DFT results

PBEsol run on BaCu8P4 (space group P-1), gold substituting for copper (Au_Cu) (11-fold site), 1/16 substitution finished: substitution energy = 0.60 eV
r2SCAN+rVV10 run on Ta2Co (space group I4/mcm), Ga substituting for Ta, 1 in 16 finished: substitution energy = 0.48 eV
r2SCAN run on TiSn3S7Se (space group R3m), Bi substituting for Sn, 1 in 6 finished: substitution energy = 1.11 eV
r2SCAN run on PbCdSn2Se4 (space group P-1), neutral selenium vacancy defect (Vac_Se) (next to 1 Cd, 2 Pb and 3 Sn), cell size N_atoms = 32 finished: mean outward shift of the defect site's first shell of neighbours = -0.252 Å, largest shift of a host atom = 1.147 Å
HSE06 run on Ba2TiSnO6 (space group Pmm2), hydrogen substituting for oxygen (H_O) (site 2 of 5), 16.7% H-doped finished: theoretical widest gap near the Fermi level = 2.064 eV, theoretical gap between filled and empty levels = 0.000 eV
HSE06 run on (100) InGa4As4Sb surface (space group Imm2), film thickness 8.3 Å finished: mean distance to the nearest neighbour = 2.489 Å, distance between the film's outermost nuclei = 6.922 Å, shortest distance between two atoms = 2.425 Å
EAM (force field) run on (110) Ta5Cu surface (space group C2/m), film thickness 6.4 Å finished: surface energy = 2.39 J/m²
PBEsol run on Ag2Pt2AlGa (space group Pm) finished: density of states within about 0.4 eV of the Fermi level = 0.253 states/eV per atom, energy of mixing from Ag4AlGa and Pt4AlGa in the Pmc21 structure = -67.26 meV/atom
MACE-MPA-0+D3(BJ) (machine-learned potential) run on TiSiC2 (space group P3m1) finished: elastic constant C44 = 71.28 GPa, Poisson's ratio (Hill average) = 0.330, longitudinal speed of sound in a polycrystal = 8.666 km/s, transverse speed of sound in a polycrystal = 4.362 km/s, elastic Debye temperature = 648.1 K
PBEsol run on (010) Pt5Cu surface (space group Cmmm), film thickness 11.6 Å finished: work function = 5.76 eV
PET-MAD-S 1.6 (machine-learned potential) run on (010) MgCu2In2S5 surface (space group Cm), film thickness 7.9 Å finished: surface energy = 0.55 J/m²
HSE06 run on WOCl4 (space group I4), V substituting for W, 1 in 5 (remark: doubtful: it includes the strain energy of another functional's geometry) finished: substitution energy = 1.08 eV
N12 run on Fe7Pt3Ni2 (space group P2/m), neutral nickel vacancy defect (Vac_Ni), 24-atom cell, μ_i = μ_i(pure element) (remark: doubtful: it includes the strain energy of another functional's geometry) finished: defect formation energy = 2.20 eV
PBEsol run on Zr3PdAu2Zn3 (space group P-62m) finished: elastic constant C33 = 124.5 GPa, elastic constant C44 = 66.36 GPa, Poisson's ratio (Hill average) = 0.353, longitudinal speed of sound in a polycrystal = 4.304 km/s, transverse speed of sound in a polycrystal = 2.050 km/s, elastic Debye temperature = 265.6 K
HSE06 run on Co2AuSi4 (space group R-3m), germanium substituting for silicon (Ge_Si) (10-fold site), 1/16 substitution finished: density of states within about 0.4 eV of the Fermi level = 0.305 states/eV per atom
rev-vdW-DF2 run on (110) LaPt surface (space group Fm-3m), film thickness 8.4 Å finished: density of states within about 0.2 eV of the Fermi level = 0.656 states/eV per atom
PBEsol run on K2CaSn2S4 (space group C2/m), (100) surface, 6.5 Å film finished: ionization potential = 4.22 eV
BEEF-vdW run on spinel GeCu2O4 (space group I41/amd), Zn substituting for Cu, 1 in 8 (remark: not the ground state) finished: net spin moment of the cell = 6.987 μB, largest spin moment on one atom = 0.613 μB
SOGGA11 run on MgMnO2 (space group C2/m), neutral magnesium vacancy defect (Vac_Mg), 32-atom cell, μ_i = μ_i(pure element) (remark: doubtful: it includes the strain energy of another functional's geometry) finished: defect formation energy = 2.26 eV
PBEsol run on GdHg, (110) film, about 13 Å thick finished: theoretical band gap = 0.00 eV
r2SCAN run on Ra2ZnTeO6 (space group Fm-3m) finished: lattice constant a = 8.281 Å
r2SCAN+D3(BJ)-ATM run on (100) MgCd4S3Te2 surface (space group I-4m2), film thickness 4.3 Å finished: electron affinity = 3.72 eV
HSE06 run on (11-20) Sc2Zr3Zn2 surface (space group R3m), film thickness 9.5 Å (remark: doubtful: it includes the strain energy of another functional's geometry) finished: surface energy = 1.57 J/m²
r2SCAN+SOC run on Cs2SnCl6 (space group P-3m1) finished: energy of formation = -1.78 eV per atom
HSE06 run on AgAlO2 (space group P63/mmc) finished: theoretical widest gap near the Fermi level = 2.904 eV, theoretical gap between filled and empty levels = 2.904 eV [experiment: AgAlO2 (β, cristobalite type): band gap 2.95 eV]
PBEsol run on (010) BaV2O6 surface (space group P21/c), film thickness 7.9 Å finished: ionization potential = 6.46 eV
PBEsol run on Ca2Ag (space group P-62m), (10-10) surface, 21.2 Å film (remark: doubtful) finished: density of states within about 0.2 eV of the Fermi level = 0.804 states/eV per atom
HSE06 run on (010) HfIrAl2 surface (space group Cmcm), film thickness 14.3 Å finished: theoretical band gap = 0.00 eV
r2SCAN run on Hf3Mn2Ag (space group P4/mmm), Au substituting for Ag, 1 in 4 finished: density of states within about 0.4 eV of the Fermi level = 0.711 states/eV per atom
WC run on Sr3As2 (space group P-3m1), (0001) surface, 20.2 Å film finished: ionization potential = 2.32 eV
rVV10 run on VSe2 (space group P-6m2), ultrathin sheet, 1-layer-thick film finished: net moment = 0.33 μB per atom
MACE-MPA-0 (machine-learned potential) run on (11-20) Zn2In2O5 surface (space group R3m), film thickness 3.4 Å finished: surface energy = 0.69 J/m²